Calculated properties

Si2H6 adsorbed on Rh(111) precovered with 6.0 Cl per nm², 1.01 nm² cell by rev-vdW-DF2 (remark: this method missed its lab check on clean surfaces; it may split as it lands) -> adsorption energy E_ads (negative = bound) -0.33 eV
SiMe3Cl adsorbed on TiN(111), with a full layer of O in the places of the next N, and H on one O in three, coverage 1.08 × 10¹⁴ cm⁻², molecular state by vdW-DF2 (remark: not checked against measurements; an idealized termination) -> adsorption energy (negative if bound) -0.57 eV